Compound  Functional  Remark  Bond strength (BDE, 0 K) [eV]
dissociation of AlH2(OSiH3) into AlH(OSiH3) and H in the gas phase  B2GP-PLYP-D3(BJ)//ωB97X-D3(BJ)  not checked against measurements  3.50
VBr → V + Br (gas phase)  r²SCAN-D4//ωB97X-D3(BJ)  not checked against measurements; includes a large, rough spin-orbit shift; a ground state's spin is unsure  4.35